DFT results

With r2SCAN, we obtain for Li interstitial migration in hexagonal germania (path: the lowest for long-range travel along one line, charge +1) (remark: not checked against measurements) a migration barrier Em of 0.20 eV, an activation volume for migration (positive when the barrier increases with pressure) of 0.9 Å3, a strain derivative of the migration barrier for biaxial strain in the (001) plane (tensile positive) of -9 meV/%, a min. dE_m/dε over orientations (uniaxial stress ∥ [100], tensile ε > 0) of -13 meV/% and a max. dE_m/dε over orientations (uniaxial stress ∥ [100], tensile ε > 0) of 18 meV/%.

With optB86b-vdW on r2SCAN geometries, we obtain for Ag interstitial migration in TiN (titanium mononitride) in Fm-3m, #225 (remark: not checked against measurements) a barrier to long-range 3D migration of 0.57 eV and a highest saddle-point energy along the Ag diffusion path relative to bulk Ag of 12.99 eV.

With optB86b-vdW on r2SCAN geometries, we obtain for Mo interstitial migration in TiSi2 (titanium disilicide) in Fddd, #70 (c > b > a) (remark: not checked against measurements) a barrier to long-range 3D migration of 1.20 eV, a highest saddle-point energy along the Mo diffusion path relative to bulk Mo of 3.90 eV, a ΔE (true interstitial − most stable form, on a host atom's site) of 0.18 eV and an interstitial migration energy Em along a path that never takes a substitutional site of 1.03 eV.

Calculations on Au diffusing by the vacancy mechanism in RuAl (ruthenium aluminide) in Pm-3m, #221 (substituting for Ru, as a complex with a vacant Ru site) with RPBE on r2SCAN geometries (remark: not checked against measurements; an upper bound; activation energies built on it missed their lab check) yield a barrier to long-range 3D migration of 2.27 eV and an energy of the highest solute–vacancy exchange transition state above the lowest-energy solute–vacancy pair of 1.79 eV.

Calculations on Ni migration by the interstitial mechanism in Mo2C in Pbcn (axes a < c < b) with HSE06 on r2SCAN geometries (remark: not checked against measurements; a hybrid on so coarse a k-mesh is unreliable in a metal) yield an in-plane migration barrier, (010) plane of 1.45 eV.

Calculations on the Hf vacancy on Al-terminated D022 Al3Hf(112) (most stable rearrangement of the surface atoms found with 1×1 periodicity) with RPBE (remark: the same calculation in r2SCAN missed its lab check on pure metals' adatoms; may not be converged with the cell's size) yield an Em (∥ [11-1]) of 4.26 eV.

Calculations on Ru interstitial migration in NbB2 (niobium diboride) in P6/mmm, #191 with PBEsol on r2SCAN geometries (remark: not checked against measurements) yield an in-plane migration barrier, (001) plane of 3.11 eV, an upper limit on the migration energy for diffusion in all three dimensions of 3.40 eV, a highest saddle-point energy along the Ru diffusion path relative to bulk Ru of 10.00 eV, a ΔE (true interstitial − most stable form, on a host atom's site) of 2.99 eV and an interstitial migration energy Em along a path that never takes a substitutional site of 0.12 eV.

Calculations on diffusion of the Si vacancy along the coincidence interface of tetragonal MoSi2(110) with Ta-terminated WC-type TaN(0001) (4:9 lattice match, 0.1° rotation, strains of 2.8% and 2.5% in TaN) with r2SCAN (remark: this method missed its lab check; an idealized interface) yield an activation energy for migration along [-111] of 1.24 eV, an activation energy for in-plane migration normal to [-111] of 1.45 eV, a lowest-direction migration energy relative to bulk of 0.66 eV and a migration barrier in the easiest direction minus the bulk's, plus the segregation energy of -1.28 eV.